Simulation summary

(0001)-oriented wurtzite GaN between shorted (111)-oriented iridium electrodes (single-domain film of 8 cation layers, abrupt interfaces, fcc-Ir coherently strained to the film) was studied in PBEsol with a finer k-mesh on r²SCAN+rVV10 geometries (remark: the same calculation in r2SCAN+rVV10 missed its lab check; includes any change in the interface's bonding), where its change in the electron barrier on polarization switching (pointing away from the electrode minus toward it) equals -0.54 eV.
Within PBEsol on r²SCAN+rVV10 geometries, a RhAl(001)/KNbO₃(001)/RhAl(001) capacitor (P4mm film, Rh-terminated electrodes) under short-circuit boundary conditions (ferroelectric thickness 17 cation layers, NbO₂ terminal planes, CsCl-structure RhAl contacts strained to match the film, ideally abrupt interfaces, one domain) (remark: the same calculation in r2SCAN+rVV10 missed its lab check; the electrode is strained by up to 5.6%; sensitive to the k-mesh; carriers spilled into the film in r2SCAN+rVV10, so barriers and fields reflect a pinned band edge, not the interface; includes any change in the interface's bonding) is found to have a change in the electron barrier on polarization switching (pointing away from the electrode minus toward it) of 0.34 eV.
the short-circuited Ni/o-Hf₀.₅Zr₀.₅O₂/Ni heterostructure (polar Pca2_1 phase, all layers (111)-oriented) (film thickness 6 cation planes, chemically ordered alloy, face-centered cubic nickel strained in-plane to match the film, atomically sharp interfaces, single-domain state, P measured from cubic fluorite) was studied in RPBE on r²SCAN+rVV10 geometries (remark: the same calculation in r2SCAN+rVV10 missed its lab check; includes any change in the interface's bonding), where its change in the electron barrier on polarization switching (pointing away from the electrode minus toward it) equals -0.07 eV.
Within PBEsol on r²SCAN+rVV10 geometries, a shorted capacitor of polar (Pca21) HfO2 (111) between Ru(0001) electrodes (6 cation planes thick, hcp Ru strained to fit the film, abrupt single-domain model, polarization counted from cubic fluorite) (remark: the same calculation in r2SCAN+rVV10 missed its lab check; includes any change in the interface's bonding) is found to have a change in the electron barrier on polarization switching (pointing away from the electrode minus toward it) of -0.18 eV.
Within PBEsol on r²SCAN+rVV10 geometries, an orthorhombic (Pca2_1) Hf₀.₅Zr₀.₅O₂(001) ferroelectric capacitor with O-terminated RuO₂(100) electrodes at zero bias (8 cation planes thick, ordered alloy, rutile RuO2 strained to fit the film, abrupt single-domain model, polarization counted from cubic fluorite) (remark: the same calculation in r2SCAN+rVV10 missed its lab check; sensitive to spin; includes any change in the interface's bonding) is found to have a change in the electron barrier on polarization switching (pointing away from the electrode minus toward it) of 1.46 eV.
(0001)-oriented wurtzite Al₀.₆₇Sc₀.₃₃N between shorted (111)-oriented aluminum electrodes (single-domain film of 6 cation layers, minority cations ordered in zigzag chains, sharp interfaces, fcc Al electrodes strained to the film lattice) was studied in TASK on r²SCAN+rVV10 geometries (remark: the same calculation in r2SCAN+rVV10 missed its lab check; the film is so thin that its interfaces distort its middle; an electrode reconstructed; includes any change in the interface's bonding), where its change in the electron barrier on polarization switching (pointing away from the electrode minus toward it) equals -0.24 eV.
a shorted capacitor of polar (Pca21) HfO2 (001) between Si-ended MoSi2(001) electrodes (8 cation planes thick, tetragonal MoSi2 strained to fit the film, abrupt single-domain model, polarization counted from cubic fluorite) was studied in RPBE on r²SCAN+rVV10 geometries (remark: the same calculation in r2SCAN+rVV10 missed its lab check; includes any change in the interface's bonding), where its change in the electron barrier on polarization switching (pointing away from the electrode minus toward it) equals -0.65 eV.
Within RPBE on r²SCAN+rVV10 geometries, the TiN/Al₀.₆₇Sc₀.₃₃N/TiN stack in short circuit ((0001)-oriented wurtzite film, Ti-terminated (111) electrodes) (8 cation planes thick, ordered alloy with zigzag chains of the rarer cation, at -1% biaxial strain, rock-salt TiN strained to fit the film, abrupt single-domain model) (remark: the same calculation in r2SCAN+rVV10 missed its lab check; the electrode is strained by up to 6.5%; includes any change in the interface's bonding) is found to have a change in the electron barrier on polarization switching (pointing away from the electrode minus toward it) of -1.04 eV.
Within PBEsol on r²SCAN+rVV10 geometries, a metal-ferroelectric-metal stack of (001)-oriented P4mm PbTiO₃ and Pt(001) electrodes at zero bias (17 cation planes with PbO outermost, ε_biaxial = -2%, Pt in the fcc structure strained to the film's in-plane cell, sharp-interface monodomain model) (remark: the same calculation in r2SCAN+rVV10 missed its lab check; includes any change in the interface's bonding) is found to have a change in the electron barrier on polarization switching (pointing away from the electrode minus toward it) of 0.59 eV.
a NiAl(001)/BaTiO₃(001)/NiAl(001) capacitor (P4mm film, Ni-terminated electrodes) under short-circuit boundary conditions (ferroelectric thickness 17 cation layers, BaO terminal planes, CsCl-structure NiAl contacts strained to match the film, ideally abrupt interfaces, one domain) was studied in r²SCAN+rVV10 (remark: this method missed its lab check; includes any change in the interface's bonding), where its change in the electron barrier on polarization switching (pointing away from the electrode minus toward it) equals 0.23 eV, its change in the electron barrier on polarization switching (pointing away from the electrode minus toward it, scaled to a thick film) equals 0.25 eV and its effective screening length equals 0.032 Å.
Within PBEsol on r²SCAN+rVV10 geometries, a shorted capacitor of polar (Pca21) HfO2 (001) between V-ended VN(111) electrodes (8 cation planes thick, rock-salt VN strained to fit the film, abrupt single-domain model, polarization counted from cubic fluorite) (remark: the same calculation in r2SCAN+rVV10 missed its lab check; includes any change in the interface's bonding) is found to have a change in the electron barrier on polarization switching (pointing away from the electrode minus toward it) of -0.31 eV.
a metal-ferroelectric-metal stack of (001)-oriented Pca2_1 Hf₀.₅Zr₀.₅O₂ and Si-terminated CoSi₂(001) at zero bias (8 cation planes thick, ordered alloy, fluorite-type CoSi2 strained to fit the film, abrupt single-domain model, polarization counted from cubic fluorite, with 1 O removed for each outermost cation at its top interface, at the top electrode) was studied in LDA on r²SCAN+rVV10 geometries (remark: the same calculation in r2SCAN+rVV10 missed its lab check; the electrode is strained by up to 5.1%; includes any change in the interface's bonding), where its change in the electron barrier on polarization switching (pointing away from the electrode minus toward it) equals 0.87 eV.
an orthorhombic (Pca2_1) ZrO₂(111) ferroelectric capacitor with W-terminated WN(0001) electrodes at zero bias (MFM stack with abrupt interfaces, single-domain FE of 6 cation layers, NiAs-type WN strained to the FE lattice, P counted from nonpolar cubic fluorite) was studied in RPBE on r²SCAN+rVV10 geometries (remark: the same calculation in r2SCAN+rVV10 missed its lab check; includes any change in the interface's bonding), where its change in the electron barrier on polarization switching (pointing away from the electrode minus toward it) equals -0.55 eV.
Within LDA on r²SCAN+rVV10 geometries, a metal-ferroelectric-metal stack of (001)-oriented P4mm PbTiO₃ and Al(001) electrodes at zero bias (17 cation planes thick, ending in PbO, fcc Al strained to fit the film, abrupt single-domain model) (remark: the same calculation in r2SCAN+rVV10 missed its lab check; sensitive to the k-mesh; a band edge is near the Fermi level in r2SCAN+rVV10, so carriers may spill into the film; includes any change in the interface's bonding) is found to have a change in the electron barrier on polarization switching (pointing away from the electrode minus toward it) of 0.33 eV.
Within PBEsol with a finer k-mesh on r²SCAN+rVV10 geometries, a shorted FeCAP made of (001)-oriented Pca21 HfO₂ and Ti(0001) electrodes (hcp titanium constrained to the film's in-plane cell, film 8 cationic layers thick, one domain, sharp interfaces, polarization defined against the cubic fluorite parent) (remark: the same calculation in r2SCAN+rVV10 missed its lab check; includes any change in the interface's bonding) is found to have a change in the electron barrier on polarization switching (pointing away from the electrode minus toward it) of 0.26 eV.
a shorted capacitor of polar (Pca21) ZrO2 (111) between Al(111) electrodes (6 cation planes thick, fcc Al strained to fit the film, abrupt single-domain model, polarization counted from cubic fluorite) was studied in PBEsol with a finer k-mesh on r²SCAN+rVV10 geometries (remark: the same calculation in r2SCAN+rVV10 missed its lab check; includes any change in the interface's bonding), where its change in the electron barrier on polarization switching (pointing away from the electrode minus toward it) equals -0.11 eV.